Computed values

According to transition-state theory on r2SCAN+rVV10 (no better than guessing on published processes), the initial uptake of bis(tert-butylimido)bis(dimethylamido)molybdenum after the inhibitor (dimethylamino)trimethylsilane (100 Pa; a full layer wherever it stays) on clean Mo(110) compared with amorphous SiO$_2$ with an OH density of 4.1 nm⁻² (precursor at 10 Pa) (remark: this method missed its lab check on sticking probabilities; first steps on ideal surfaces, not a film's selectivity; one patch of a glass that a learned potential made; the slab has a lower form; this approach missed its lab check on selectivity; uptake on Mo(110) may be too low; uptake on SiO2 is rough) has a log10 of the Mo(110)/SiO$_2$ uptake rate ratio at 150 °C of 18.7.